Computed values

PBEsol gives the (11-20) surface of TiCrCN (space group R3m) (5.9 Å film) (remark: not the ground state) a surface energy of 2.71 J/m2. PBE predicts that the (010) surface of HfTiSi4 (space group Amm2) (5.4 Å film) has a surface energy of 2.01 J/m2. PBE predicts that a (110)-oriented surface of zinc-blende InSb (6.9 Å film) (remark: doubtful: it includes the strain energy of another functional's geometry) has a surface energy of 0.36 J/m2. r²SCAN+rVV10 predicts that a (0001)-oriented surface of η-TiNi3 (space group P63/mmc, No. 194) (14.6 Å film) (remark: doubtful: it includes the strain energy of another functional's geometry) has a surface energy of 2.64 J/m2. PBE predicts that a (11-20)-oriented surface of trigonal In2PSb (space group P3m1, No. 156) (6.7 Å film) has a surface energy of 0.35 J/m2. LDA predicts that the (110) surface of InTe (space group Fm-3m) (13.1 Å film) (remark: doubtful: it includes the strain energy of another functional's geometry) has a surface energy of 0.50 J/m2. AM05 gives the (110) surface of CuSn4 (space group Ccce) (5.7 Å film) (remark: doubtful: it includes the strain energy of another functional's geometry) a surface energy of 0.50 J/m2. PBEsol gives a (111)-oriented surface of antifluorite Be2B (space group Fm-3m, No. 225) (7.9 Å film) a surface energy of 1.93 J/m2. PBEsol predicts that the (11-20) surface of ScTlSe2 (space group R-3m) (7.8 Å film) has a surface energy of 0.53 J/m2. AM05 gives a (010)-oriented surface of orthorhombic hafnium palladium silicide HfPdSi (space group Pnma, No. 62) (5.8 Å film) (remark: doubtful: it includes the strain energy of another functional's geometry) a surface energy of 2.61 J/m2. PBE gives a (110)-oriented surface of tetragonal aluminum gallium arsenide AlGaAs2 (space group P4/mmm, No. 123) (8.0 Å film) a surface energy of 0.44 J/m2. PBE predicts that a (11-20)-oriented surface of WC-type NbN (7.4 Å film) has a surface energy of 2.87 J/m2. MACE-MPA-0 (machine-learned potential) gives the (11-20) surface of CdGeN2 (space group P3m1) (9.8 Å film) a surface energy of 0.61 J/m2. SevenNet-l3i5 (machine-learned potential) predicts that a (110)-oriented surface of tetragonal zirconium tantalum carbide Zr4TaC5 (space group I4/mmm, No. 139) (4.6 Å film) has a surface energy of 1.59 J/m2. PET-OMAD-S (machine-learned potential) predicts that a (100)-oriented surface of orthorhombic HgZn2S2Se (space group Imm2, No. 44) (3.9 Å film) has a surface energy of 0.30 J/m2. PBEsol gives a (11-20)-oriented surface of hexagonal intermetallic In2Bi (space group P63/mmc, No. 194) (10.8 Å film) a surface energy of 0.42 J/m2. PBEsol predicts that a (001)-oriented surface of cubic gadolinium boride GdB12 (space group Fm-3m, No. 225) (7.5 Å film) has a surface energy of 3.94 J/m2. MEAM (force field) gives a (111)-oriented surface of Cu3Au-type PtNi3 (6.2 Å film) a surface energy of 1.61 J/m2. LDA gives a (110)-oriented surface of tetragonal rubidium gold oxide RbAuO (space group I4/mmm, No. 139) (7.0 Å film) (remark: doubtful: it includes the strain energy of another functional's geometry) a surface energy of 0.35 J/m2. PBE gives a (11-20)-oriented surface of trigonal In2NP (space group P3m1, No. 156) (7.8 Å film) a surface energy of 0.38 J/m2. SevenNet-0 (machine-learned potential) predicts that a (110)-oriented surface of gamma-Fe (4.9 Å film) has a surface energy of 1.89 J/m2. As measured, Fe (γ, Fm-3m) has a mean surface energy of 2.1 J/m² (polycrystal). PBEsol predicts that a (110)-oriented surface of tetragonal HfZrCN (space group P4/mmm, No. 123) (4.6 Å film) has a surface energy of 1.87 J/m2. r2SCAN predicts that a (11-20)-oriented surface of trigonal cadmium zinc oxide CdZnO2 (space group P3m1, No. 156) (10.1 Å film) (remark: doubtful: it includes the strain energy of another functional's geometry) has a surface energy of 0.82 J/m2. LDA predicts that a (11-20)-oriented surface of hexagonal TiClF (space group P63/mmc, No. 194) (8.1 Å film) has a surface energy of 0.22 J/m2.